First-principles data

According to GW (G0W0@r2SCAN), ordered InAs0.25P0.75 in #215 has a calculated least direct gap of 1.14 eV, a quasiparticle weight at valence top of 0.76, a quasiparticle weight at conduction bottom of 0.78, a calculated band gap with spin-orbit coupling of 1.09 eV and a calculated least direct gap with spin-orbit coupling of 1.09 eV.
At the r2SCAN+rVV10 level, La5InSe8 in I-4 shows a calculated least direct gap of 1.29 eV.